compound; space group; theory; remark; E_form [eV per atom]
Ir4Ni2AlIn5; I4/mmm; MACE-MPA-0 (machine-learned potential); -; -0.2
SnAg2MgS4; I-42m; PBEsol; -; -0.5
Zr5Te; C2/m; r²SCAN+SOC; doubtful: it includes the strain energy of another functional's geometry; -0.3
orthorhombic IrV; -; AM05; -; -0.5
RuZr2; I4/mmm; PBEsol; -; -0.4
IrTi5; P4/mmm; r2SCAN; -; -0.3
NbTaGe; Fmmm; SevenNet-l3i5 (machine-learned potential); -; -0.4
Ga4IrPdLa2; Amm2; vdW-DF-cx; doubtful: it includes the strain energy of another functional's geometry; -0.7
ZnLaSbN; R3m; r2SCAN; -; -0.9
ordered Mg0.4Cd0.4Hg0.2Se; Imm2; PBEsol; -; -0.7
B4N2PAs; P3m1; r2SCAN; -; -0.1
Co2MoB4; Immm; BEEF-vdW; -; -0.4
AgPd2V; P4/mmm; r2SCAN; -; -0.2
ZnCuNiLa; R3m; PET-OMat-S (machine-learned potential); -; -0.3
K2BeGeCl6; R3; AM05; -; -1.4
TaWMo2Si8; Pmmm; optPBE-vdW; -; -0.3
InCdBiCl6; P312; PET-OMAD-S (machine-learned potential); -; -1.0
MgZrMn4; F-43m; MACE-MPA-0 (machine-learned potential); -; -0.1
ordered Cs0.5Rb0.5Te0.5Se0.5; P3m1; r2SCAN; -; -1.1
ordered MgS0.25Se0.5Te0.25; R3m; HSE06; -; -1.3
CuCaAs; P63/mmc; PBEsol; -; -0.8
AgLiCu2Y4C2; I4/mmm; BEEF-vdW; -; -0.1
NiZr2S4; Cm; PBEsol; -; -1.5
YPb2BiO6; C2/m; PBEsol; -; -1.7
InLi2RbBr4Cl2; P-1; PET-MAD-S 1.6 (machine-learned potential); -; -1.7
AuRb2I; R-3m; r2SCAN; -; -1.0
Ti3MoRu2; Cmmm; BEEF-vdW; -; -0.5
Ni4PtNb; F-43m; r²SCAN-L; -; -0.4
BeCd2MgTe4; Pm; PBEsol; -; -0.4
InCd2CuS4; I-42m; r2SCAN; -; -0.7
Ti6AgIn; Pm-3; HSE06; -; 0.0
ordered Cd0.2Hg0.4Zn0.4Se; I-4m2; LAK; doubtful: it includes the strain energy of another functional's geometry; -0.5